As-doped 3C-SiC (F-43m, 4.5×10²⁰ cm⁻³, 0.926% of C sites substituted), periodic array of neutral dopants, at the undoped r2SCAN lattice, no spin-orbit coupling
functional: LAK on r2SCAN geometries
remark: not checked against measurements
Fermi velocity relative to that of the undoped band, corrected for supercell zone folding: 1.01
unfolded spectral weight at the Fermi wave vector k_F: 85 %
As contribution to the band at the Fermi level: 1.6 %
projection of the pristine host band onto the atom the dopant replaces, at the Fermi surface: 0.2 %

P63mc ZnO containing 1.2×10²¹ cm⁻³ of Si_Zn substitutional defects (2.78% of Zn sites), periodic array of neutral dopants, at the undoped r2SCAN lattice, no spin-orbit coupling
functional: LAK on r2SCAN geometries
remark: not checked against measurements
Fermi velocity relative to that of the undoped band, corrected for supercell zone folding: 0.99
unfolded spectral weight at the Fermi wave vector k_F: 96 %
Si contribution to the band at the Fermi level: 0.7 %
projection of the pristine host band onto the atom the dopant replaces, at the Fermi surface: 1.2 %